Calculated properties

| Formula | Case | Method | Remark | Result |
|---|---|---|---|---|
| tetragonal perovskite BaTiO3 | boron at an interstitial site (B_i) | DD-RSH-CAM | the perfect host is probably unstable at 0 K; this charge state isn't settled | minimum B–O interatomic distance in charge state +3 1.35 Å; minimum B–O interatomic distance in charge state +2 1.34 Å |
| clean TiN(100) slab | C atom (bonded to 3 H and S) of intact adsorbed MeSH, coverage 0.86 × 10¹⁴ cm⁻² | r2SCAN ΔSCF on r2SCAN+rVV10 geometries | its lab check passed, but had no case like this | binding energy of the C 1s photoemission line (zero at the Fermi level, calibrated using one measured line) 286.42 eV |
| reaction AlH3(N(CH3)3)* → AlH3* + N(CH3)3* on Ir(111) precovered with 11.6 Al per nm² | slab area 1.03 × 10⁻¹⁴ cm² per cell | harmonic transition-state theory on RPBE//rev-vdW-DF2 | the barrier may be too high, as the path starts above the reactants' lowest state; the saddle has no imaginary mode on a rigid slab; the search may have missed a lower arrangement of the layer; may be too fast, as any rise to the separated fragments isn't counted | log₁₀ of the surface reaction probability per collision from the gas phase at 300 °C -4.6 |
| clean AlN(10-10) slab | surface Al atom (bonded to 3 N, and to F of the adsorbate; 0.1 Å above the adsorbate-free surface's top heavy atom; Al-N 1.88 to 1.95 Å, Al-adsorbate F 1.66 Å; one of 2 alike) beside reacted WF6 (split into F4W (on Al and N) and 2 × F (on Al)), coverage 1.08 × 10¹⁴ cm⁻² | r2SCAN ΔSCF on r2SCAN+rVV10 geometries | its lab check passed, but had no case like this; its calibration, in a metal, may not carry over; other products may be lower | BE(Al 2p3/2) relative to E_vac of the surface prior to adsorption (single-line experimental calibration) 78.14 eV |